According to rev-vdW-DF2, the reaction H2O* + O* → 2 OH* on Ru(10-15) precovered with 8.9 O per nm² (A = 1.35 nm²) (remark: the layer rearranges into a higher form than its reference, and a lower one may exist; the search may have missed a lower arrangement of the layer) has a length of the breaking O-H bond in the transition state of 1.27 angstrom, a length of the forming H-O bond in the transition state of 1.19 angstrom, a modulus of the imaginary harmonic frequency of the transition structure on a rigid slab of 963 1/cm, a net Bader charge of the adsorbate at the transition state of -0.80 e and a zero-point energy correction to the forward activation energy of -0.12 eV.
According to rev-vdW-DF2, the reaction HCOOH* → HCOO* + H* on Mo(110) precovered with 10.7 CO per nm² (1.12 nm² cell) has a length of the breaking O-H bond in the transition state of 1.30 angstrom, a modulus of the imaginary harmonic frequency of the transition structure on a rigid slab of 1188 1/cm, a net Bader charge of the adsorbate at the transition state of -0.37 e and a zero-point energy correction to the forward activation energy of -0.21 eV.
At the rev-vdW-DF2 level, the splitting of surface-bound H2O into surface-bound OH and one hydrogen adatom on rhodium (211) precovered with methylcyclopentadienyl at an areal density of 1.7 nm⁻² (A = 1.78 nm²) (remark: the layer has a lower arrangement that the search missed; counts from the reactant's rearranged layer) shows a length of the breaking O-H bond in the transition state of 1.54 angstrom, a modulus of the imaginary harmonic frequency of the transition structure on a rigid slab of 715 1/cm, a net Bader charge of the adsorbate at the transition state of -0.30 e and a zero-point energy correction to the forward activation energy of -0.17 eV.